First-principles data

formula & case & method & remark & relative energy with respect to the NaCl-type structure [meV per formula unit] \\
\hline
wurtzite MgO with 2 Zn for Mg in 16 formula units & one quasi-random cell, stress-free & DFT (PBEsol) & not checked against measurements; the wurtzite cell's phonons weren't tested & 107.0 \\